Simulation summary

HfCrNi6 (space group Pmm2) by PBEsol+DMFT -> maximum long-time d-shell magnetic moment in the paramagnetic phase 1.919 μ_B, largest instantaneous d-shell magnetic moment 2.760 μ_B, ratio of the quasiparticle effective mass to the band mass 2.318
LaNi4Al2 (space group I4/mmm) by PBEsol+DMFT -> maximum long-time d-shell magnetic moment in the paramagnetic phase 0.076 μ_B, largest instantaneous d-shell magnetic moment 0.989 μ_B, ratio of the quasiparticle effective mass to the band mass 1.320
Cu2TeSe6 (space group P-31m) by PBEsol+DMFT -> maximum long-time d-shell magnetic moment in the paramagnetic phase 0.019 μ_B, largest instantaneous d-shell magnetic moment 0.474 μ_B, ratio of the quasiparticle effective mass to the band mass 1.006
L10 NiFe by PBEsol+DMFT -> maximum long-time d-shell magnetic moment in the paramagnetic phase 2.227 μ_B, largest instantaneous d-shell magnetic moment 2.581 μ_B
CoNiV2Sb4 (space group P-3m1), +1.5% biaxial strain in the (0001) plane by PBEsol+DMFT -> maximum long-time d-shell magnetic moment in the paramagnetic phase 0.850 μ_B, largest instantaneous d-shell magnetic moment 2.179 μ_B, ratio of the quasiparticle effective mass to the band mass 1.640
Y2Mn2Ga2C (space group C2/m) by PBEsol+DMFT (remark: doubtful: the result may owe much to the strain of another method's geometry) -> maximum long-time d-shell magnetic moment in the paramagnetic phase 2.318 μ_B
MnPd2Al4 (space group R-3m) by PBEsol+DMFT -> maximum long-time d-shell magnetic moment in the paramagnetic phase 2.075 μ_B, largest instantaneous d-shell magnetic moment 2.642 μ_B
Zr4RuAlC2 (space group P-6m2) by PBEsol+DMFT -> maximum long-time d-shell magnetic moment in the paramagnetic phase 0.176 μ_B, largest instantaneous d-shell magnetic moment 1.498 μ_B, ratio of the quasiparticle effective mass to the band mass 1.081
MnIr2In4 (space group R-3m) by PBEsol+DMFT (remark: not the ground state) -> maximum long-time d-shell magnetic moment in the paramagnetic phase 3.443 μ_B, largest instantaneous d-shell magnetic moment 3.599 μ_B
Cr5Mn (space group Cmmm) by PBEsol+DMFT -> maximum long-time d-shell magnetic moment in the paramagnetic phase 0.354 μ_B, largest instantaneous d-shell magnetic moment 1.985 μ_B, ratio of the quasiparticle effective mass to the band mass 1.315
LiNi5 (space group P-62m) by PBEsol+DMFT -> maximum long-time d-shell magnetic moment in the paramagnetic phase 0.329 μ_B, largest instantaneous d-shell magnetic moment 1.021 μ_B, ratio of the quasiparticle effective mass to the band mass 2.256
CaPb2Nb3O9 (space group P-3m1) by PBEsol+DMFT -> maximum long-time d-shell magnetic moment in the paramagnetic phase 0.182 μ_B, largest instantaneous d-shell magnetic moment 1.492 μ_B, ratio of the quasiparticle effective mass to the band mass 1.203
Cr2Te (space group Cmcm) by PBEsol+DMFT -> maximum long-time d-shell magnetic moment in the paramagnetic phase 0.360 μ_B, largest instantaneous d-shell magnetic moment 2.016 μ_B, ratio of the quasiparticle effective mass to the band mass 1.347
Ru4PdGa5 (space group P4/mmm) by PBEsol+DMFT -> maximum long-time d-shell magnetic moment in the paramagnetic phase 0.151 μ_B, largest instantaneous d-shell magnetic moment 1.463 μ_B, ratio of the quasiparticle effective mass to the band mass 1.198
Ta7Co (space group Pm-3) by PBEsol+DMFT -> maximum long-time d-shell magnetic moment in the paramagnetic phase 0.199 μ_B, largest instantaneous d-shell magnetic moment 1.552 μ_B, ratio of the quasiparticle effective mass to the band mass 1.062
LaCo2Ga (space group P63/mmc) by PBEsol+DMFT -> maximum long-time d-shell magnetic moment in the paramagnetic phase 0.464 μ_B, largest instantaneous d-shell magnetic moment 1.489 μ_B, ratio of the quasiparticle effective mass to the band mass 1.654
Pb2YFe3O8 (space group P4/mmm) by PBEsol+DMFT -> maximum long-time d-shell magnetic moment in the paramagnetic phase 4.654 μ_B, largest instantaneous d-shell magnetic moment 4.686 μ_B
CoAgCu3 (space group R3m), -3% equibiaxial strain in (0001) by PBEsol+DMFT -> maximum long-time d-shell magnetic moment in the paramagnetic phase 1.077 μ_B, largest instantaneous d-shell magnetic moment 1.699 μ_B, ratio of the quasiparticle effective mass to the band mass 2.799
ThCr2Si2-type BaPd2As2 (space group I4/mmm), at 3 GPa by PBEsol+DMFT -> maximum long-time d-shell magnetic moment in the paramagnetic phase 0.009 μ_B, largest instantaneous d-shell magnetic moment 0.704 μ_B, ratio of the quasiparticle effective mass to the band mass 1.021
RuCo3Ag (space group R3m), at 4 GPa by PBEsol+DMFT -> maximum long-time d-shell magnetic moment in the paramagnetic phase 1.149 μ_B, largest instantaneous d-shell magnetic moment 1.723 μ_B, ratio of the quasiparticle effective mass to the band mass 2.604
Pd2NiSi4 (space group C2/m) by PBEsol+DMFT -> maximum long-time d-shell magnetic moment in the paramagnetic phase 0.028 μ_B, largest instantaneous d-shell magnetic moment 0.971 μ_B, ratio of the quasiparticle effective mass to the band mass 1.040
MnNiV2O7 (space group C2), -3% uniaxial strain along [001] by PBEsol+DMFT (remark: not the ground state) -> maximum long-time d-shell magnetic moment in the paramagnetic phase 4.777 μ_B, largest instantaneous d-shell magnetic moment 4.800 μ_B
Ti2Pd3 (space group Cmcm) by PBEsol+DMFT -> maximum long-time d-shell magnetic moment in the paramagnetic phase 0.196 μ_B, largest instantaneous d-shell magnetic moment 1.622 μ_B, ratio of the quasiparticle effective mass to the band mass 1.198
CoAg2Al2 (space group Imm2) by PBEsol+DMFT -> maximum long-time d-shell magnetic moment in the paramagnetic phase 0.219 μ_B, largest instantaneous d-shell magnetic moment 1.372 μ_B, ratio of the quasiparticle effective mass to the band mass 1.325